Q: What does r2SCAN+rVV10 give for N_{Se} in AsGeSe (Pnna)?
A: The shortest N–Ge bond length, q = +1 is 1.92 Å, the off-center distance of the N dopant, charge state +1 is 1.37 Å, the shortest N–Ge bond length, q = 0 is 1.84 Å, the off-center distance of the N dopant, charge state 0 is 0.66 Å, the shortest N–Ge bond length, q = -1 is 1.81 Å and the off-center distance of the N dopant, charge state -1 is 0.50 Å.